formula & symmetry & case & theory & remark & result \\
\hline
lithium barium rhenium nitride (LiBa$_{2}$ReN$_{4}$) & P2$_{1}$/m & $\mathrm{Pb_{Ba}}$ (4-fold site), 1 in 8 & WC & - & computed maximum gap around the Fermi energy 1.911 eV; computed energy separation between the highest filled and lowest empty states 1.911 eV \\
cesium lithium iron sulfide (CsLiFeS$_{2}$) & Cmme & $\mathrm{As_{S}}$, 1 in 12 & PBEsol & doubtful: the cells may be in different spin or electronic states, so their differences needn't come from the stated change & ΔE$_{sub}$ 1.9 eV \\
Al$_{2}$Te$_{3}$ (aluminum telluride) & I4$_{1}$md & $\mathrm{Si_{Al}}$, 1 in 12 & r2SCAN & doubtful: the run may have ended in a false, metastable or unconverged electronic or spin state & total spin moment per cell 1 Bohr magnetons; largest local magnetic moment (spin contribution) 0.196 Bohr magnetons \\
intermetallic NiAg$_{2}$Cu$_{4}$ & R3m & - & MACE-MPA-0 (machine-learned potential) & - & volume per atom 14 A^3/atom \\